Computed values

carbon (Fd-3m), substitutional Ge adjacent to the vacancy, charge -1, spin 1/2, about C2h symmetry, nucleus: C with 3 C at 1.50 to 1.53 Å and 1 Ge at 2.02 Å, with the most spin, mean of 4 alike | HSE06 hybrid DFT | isotropic ¹³C hyperfine coupling constant: 82.5 MHz | dipolar ¹³C hyperfine coupling constant T (A∥ = a_iso + 2T): 22.1 MHz | site spin magnetisation (Voronoi-cell integration): 0.191 electrons | net s-electron spin within the atom's projector augmented-wave sphere: 0.015 electrons | atomic p spin population ρp (PAW sphere): 0.121 electrons
4H-SiC (P63mc), Sc on Si's site, 4H polytype, charge 0, spin 1/2, on the quasi-cubic site of Si, about Cs symmetry, nucleus: C with 4 Si at 1.87 to 1.89 Å, 2.95 Å from the atom with the most spin, mean of 2 alike | PBEsol on HSE06 geometries | isotropic ¹³C hyperfine coupling constant: 2.00 MHz | dipolar ¹³C hyperfine coupling constant T (A∥ = a_iso + 2T): 2.12 MHz | site spin magnetisation (Voronoi-cell integration): 0.018 electrons